Simulation summary

1. wurtzite AlN (space group P63mc), Ti on Al's site next to interstitial H, net spin 1 μB at charge +1 and 0 μB at charge 0, in a metastable form at charge 0: HISS (remark: one charge is never the lowest (negative U); a lower electronic state was found) mass-weighted displacement ΔQ between the charge states (+1/0) 1.15 amu^½ Å, largest displacement of an atom between the charge states (+1/0) 0.12 Å